Simulation summary

formula; space group; functional; result
GaZn2SbN4; Pc, no. 7; HSE06; calculated E_g^dir 2.05 eV
KSbTeSe; Pm, no. 6; HSE06; calculated band-gap energy 0.69 eV